Simulation summary

Within r²SCAN, BaPt2As2 [P4/mmm, tetragonal] is found to have an E_form of -0.78 eV atom⁻¹.
Within r2SCAN+rVV10, YBiSnTe4 [P21/m] is found to have an E_form of -0.74 eV atom⁻¹.